## clean Cu(111), ordered monolayer of the phosphonic acid C18H39O3P (R-PO(OH)2 → RPO3* + H2, R = octadecyl), surface density 4.55 molecules per nm², 1 in each cell
rev-vdW-DF2 results
remark: not checked against measurements
reaction energy per molecule (from the uncoated surface and the gas, negative if favourable): -2.07 eV
reaction energy per area (from the uncoated surface and the gas, negative if favourable): -9.4 eV/nm²
work function of the uncoated surface: 5.08 eV